DFT results

With r²SCAN+rVV10, we obtain for one Cl2 molecule in PSG with a cation fraction P/(P + Si) of 1/9 (model Si32P4O74) (lowest-energy interstitial site of one cell, centre 3.07 Å from the nearest pristine host atom, shortest contact with the host Cl···O 3.00 Å) (remark: not checked against measurements; the glass is a bond-switching model) a solution energy (from the free gas, negative if bound) of -0.64 eV and a zero-point correction to the solution energy of 0.02 eV. Calculations on Si3H8* + Cl* → SiH3SiH2SiH2* + HCl* on the Si-terminated PtSi(011) surface (b < a < c) with RPBE//rev-vdW-DF2 yield an activation barrier from the separately adsorbed reactants of 1.52 eV. With optB88-vdW//rev-vdW-DF2, we obtain for the dissociation step *CH3C → *CH3 + *C on the Si-terminated (111) facet of NiSi2 (remark: the same calculation in rev-vdW-DF2 missed its lab check; a stray imaginary mode, so a lower structure may lie near) an activation barrier from the adsorbed reactant of 2.21 eV. Calculations on Pt on Ru's site at the I2 stacking fault on (0001) in Ru in P63/mmc with PBEsol on r²SCAN geometries (remark: not checked against measurements) yield a segregation energy (on the site nearest the fault plane, negative if bound) of -0.334 eV. Calculations on a Ga atom (bonded to 3 C, and to O of the surface) of intact adsorbed GaEt3 on Mo(110), with half a layer of O in threefold hollows (2×1) (coverage 0.89 per nm²) with RPBE ΔSCF on r²SCAN+rVV10 geometries (remark: its lab check passed, but had no case like this; its calibration, in a metal, may not carry over; at best metastable, as a reacted form is lower) yield a core-level Ga 2p3/2 binding energy (from the Fermi level, calibrated to one measured line) of 1115.79 eV. Calculations on the reaction SiH2Cl2(g) → SiH2Cl* + Cl* (dissociative adsorption) at the two atoms of one dimer (bare Si and bare Si) on Si(001)-(2×1):H with one Sb atom in the nearest like top-layer position not directly bonded to the reaction site, which is itself not part of the H coverage (Sb not H-terminated, 2.36 nm² slab cell) with r²SCAN+rVV10 (remark: not checked against measurements) yield an adsorption energy before reaction (negative if bound) of -0.41 eV and a reaction energy (from the separated reactants to the product) of -2.43 eV. Calculations on a surface Si atom (bonded to 4 Ni, and to O of the adsorbate; 0.1 Å above the adsorbate-free surface's top heavy atom) beside reacted NO (split into N (on Ni and Si) and O (on Si)) on clean (010) face of orthorhombic NiSi (Pnma, shortest axis b) (θ = 0.89 nm⁻²) with r²SCAN on r²SCAN+rVV10 geometries (remark: the thin slab distorts; the surface is metastable, as it has a lower form; other products may be lower) yield a Bader charge of Si (ground state) of 1.18 e and a Bader charge of Si (with the core hole, counting its charge) of 0.50 e. Calculations on a Zn atom (bonded to 4 O at 1.93 to 2.03 Å) in amorphous oxide of In and Zn in the atomic ratio 1:5 (pristine structure from quench run 1) with r²SCAN with semicore states (remark: such values missed their lab check; a learned potential made the glass) yield a quadrupole coupling C_Q of ⁶⁷Zn of 25.6 MHz. Calculations on wurtzite-type Al0.67Sc0.33N with lanthanum substituted on 4.17% of the cation sites (stress-free, Al30Sc16La2N48 SQS supercell, one configuration) with GGA-PBEsol yield a longitudinal sound speed along c at open circuit of 8.06 km/s. With transition-state theory on rev-vdW-DF2//r²SCAN+rVV10, we obtain for the reaction N-H* + Ru(EtCp)2 → N-Ru(EtCp)* + EtCpH (Ru(EtCp)2 = bis(ethylcyclopentadienyl)ruthenium) at a full inhibitor layer of 1,2,4-triazole (bound by triazole + NH2* → C2H2N3* + NH3; 3.4 per nm²), less one molecule per cell, on amorphous Si3N4 with 4.3 NH2 and 4.3 NH per nm² (1.16 nm² cell, gas at 10 Pa) (remark: not checked against measurements; its edge-sharing tetrahedra may be unusually reactive; one patch of a glass that a learned potential made; the slab has a lower form; with estimated vibrations) a Arrhenius activation energy of the reaction from the adsorbed state (250 °C) of 2.94 eV, a log10 of the rate constant of the reaction from the adsorbed state in s⁻¹ (250 °C) of -15.4, a log10 of the reverse rate constant in s⁻¹ (250 °C) of 5.2, a Arrhenius activation energy of desorption of the gaseous product (250 °C) of 0.66 eV, a log10 of the rate constant of desorption of the gaseous product in s⁻¹ (250 °C) of 12.0 and a log10 of the reaction probability per collision (250 °C) of -25.5. Calculations on an O atom (bonded to 2 In and 1 Zn; to 2 In, 1 Ga and 1 Zn without the defect; 3.28 Å from the defect) at interstitial H (charge +1; as a hydroxyl; nearest metals In at 2.6 Å, In at 2.6 Å, Zn at 2.8 Å, In at 2.8 Å and Zn at 3.0 Å) in amorphous InGaZnO4 of low density (4.75 g/cm³) with LAK on r²SCAN geometries (remark: such values missed their lab check; a learned potential made the glass) yield a quadrupole coupling C_Q of ¹⁷O of 3.97 MHz. Calculations on the etch step (*O)3Si(OSi(CH3)3) + HCl(g) → (*O)2SiCl(OSi(CH3)3) + *OH (HCl breaking the Si-O back bond) on amorphous SiO2 surface with OSiMe3 and OH coverages of 2.1 and 2.1 nm⁻², respectively (Si site with initial Si-O bond lengths of 1.59, 1.61, 1.65 and 1.65 Å, cleavage of the 1.65 Å bond, 1.45 nm² surface cell) with r²SCAN+rVV10 (remark: this method missed its lab check on barriers; one patch of a glass that a learned potential made; one site of one small amorphous model) yield an activation barrier (from the adsorbed state) of 1.54 eV, a transition-state energy (relative to the separated reactants) of 1.17 eV and a reverse barrier of 2.15 eV. With r²SCAN+rVV10, we obtain for substitutional tantalum on the cadmium site (Ta_Cd) in cadmoselite (CdSe) (remark: the spin is unsure) a unpaired electrons (charge +3) of 0.0, a unpaired electrons (charge +2) of 1, a unpaired electrons (charge +1) of 2, a local moment on the Ta atom (charge +2, in its PAW sphere) of 0.66 μB and a local moment on the Ta atom (charge +1, in its PAW sphere) of 1.28 μB. With DD-r²SCAN + one-dimensional multiphonon theory with HSE06 coupling, we obtain for substitutional niobium on the hafnium site (Nb_Hf) in monoclinic HfO2 (overall spin moment 0 μB when the defect charge is +1, 1 μB when it is 0) (remark: other routes probably dominate; such values missed their lab check badly, and real capture can be far faster) a direct multiphonon capture cross-section at 300 K (electron capture at charge +1) of 4.1e-18 cm². With HSE06 on r²SCAN geometries, we obtain for an O atom (bonded to 1 In and 2 Ga at 1.85 to 2.15 Å) in amorphous In-Ga-Zn-O (In:Ga:Zn = 2:2:1) (pristine structure from quench run 4) (remark: such values missed their lab check; a learned potential made the glass) a quadrupole coupling C_Q of ¹⁷O of 6.00 MHz. With r²SCAN+rVV10, we obtain for the reaction Si-O + H2O → Si-OH + H-O of one molecule with one Si-O bond in B- and P-doped silica glass with B:P:Si = 3:2:14 (simulated as Si28B6P4O75) (attack at the Si of one SiO4 unit, 1.61 Å bond taken as typical, leaving O shared by 2 Si with a bridging angle of 144°) (remark: barely checked against measurements; the glass is a bond-switching model; probably about 0.2 eV too low, to judge by coupled cluster on molecules) a transition-state energy (relative to the free gas and the empty glass) of 1.26 eV. With RPBE on rescaled rev-vdW-DF2 geometries, we obtain for Ge in place of one Al atom in the top plane of the Al-terminated NiAl(100) surface (remark: the same calculation in rev-vdW-DF2 missed its lab check on pure metals; the clean slab may be magnetic) a substitution energy (Ge taken from solid Ge, Al returned to solid Al) of 0.07 eV. With r²SCAN-D4//ωB97X-D3(BJ), we obtain for the gas-phase reaction MoOCl4 + Si(NH2)(OSiH3)3 → MoO(NH2)Cl3 + SiCl(OSiH3)3 (second reactant: a molecular model of an amino group on oxide; surface modeled: silicon oxynitride) (remark: not checked against measurements) an activation enthalpy at 298 K (from separated reactants, singlet path) of 23.0 kJ/mol. Calculations on a 5-atom Cu cluster on bare bixbyite In2O3(111) (unreacted with the surface) with r²SCAN+rVV10 (remark: this method missed its lab check) yield an energy of the heaped or upright form less the flat-lying form of 0.06 eV. Calculations on the reaction CN* → C* + N* on Rh(111) precovered with 6.0 N per nm² (1.01 nm² cell) with optB88-vdW//rev-vdW-DF2 (remark: the same calculation in rev-vdW-DF2 missed its lab check on clean surfaces' barriers; the layer has a lower arrangement that the search missed) yield an activation barrier from the adsorbed reactant of 2.37 eV and an energy of the transition state less that on the clean surface, both relative to the gas of 1.31 eV. Calculations on an O vacancy with added NH near the a-Al2O3/a-InGaZn4O7 interface (depth in a-Al2O3 = 0.2 Å, relative to interface 1) with TASK (remark: one site in one model; shallow levels aren't counted; the passivant doesn't stay bonded at the defect) yield a stable charge with the Fermi level at the VBM of amorphous InGaZn4O7 of 1 e and a stable charge with the Fermi level at the CBM of amorphous InGaZn4O7 of 0.00 e. With RPBE//r²SCAN+rVV10, we obtain for the reaction GaCH3(g) + H* → GaH(CH3)* (insertion in a surface bond) at a surface Ge atom next to Si on H-passivated Si(001)-2×1 (2.36 nm² surface cell) (remark: not checked against measurements) an adsorption energy before reaction (negative if bound) of -0.03 eV and a reaction energy (from the separated reactants to the product) of -0.77 eV. With r²SCAN, we obtain for a Ga atom (bonded to 4 O at 1.83 to 1.85 Å) in amorphous oxide of Ga and Zn in the atomic ratio 2:1 (pristine structure from quench run 1) (remark: such values missed their lab check; a learned potential made the glass) a quadrupole coupling C_Q of ⁷¹Ga of -10.9 MHz and a field-gradient asymmetry η of 0.38. With rev-vdW-DF2//r²SCAN+rVV10, we obtain for the reaction Ni(Me2amd)* + Cl* + H(Me2amd)(g) → Ni(Me2amd)2* + HCl(g) (Me2amd = N,N'-dimethylacetamidinate) at a top Ni atom (originally bonded to 5 Cl) on NiCl2(10-14) slab (surface unit cell of 1.44 nm²) (remark: not checked against measurements; its electronic state is in doubt) a reaction energy of the ligand's uptake of 0.23 eV.